| Compound | Theory | Remark | Energy of formation per atom [eV atom⁻¹] |
|---|---|---|---|
| non-crystalline La–Si–Al–O (19 at.% La, 9.9 at.% Si, 9.1 at.% Al and 62 at.% O) | r²SCAN | a learned potential made the glass | -3.397 |
| amorphous Mg65Si35 oxide | r²SCAN | a learned potential made the glass | -2.914 |
| non-crystalline Si–Al–Ta–O (18.1 at.% Si, 8 at.% Al, 7.4 at.% Ta and 66.6 at.% O) | r²SCAN | a learned potential made the glass | -2.952 |
| non-crystalline SiAsS (atomic ratio Si:As:S = 20:27:53) | r2SCAN+D3 | a learned potential made the glass | -0.354 |
| amorphous Ge25Te75 | r2SCAN+D3 | a learned potential made the glass | 0.0586 |
| non-crystalline La–Si–Al–O (16.9 at.% La, 12.4 at.% Si, 8.3 at.% Al and 62.5 at.% O) | r²SCAN | a learned potential made the glass | -3.368 |
| amorphous Si59Al29Y12 oxide | r²SCAN | a learned potential made the glass | -3.06 |
| non-crystalline GeAsS (atomic ratio Ge:As:S = 29:24:47) | r2SCAN+D3 | a learned potential made the glass | -0.138 |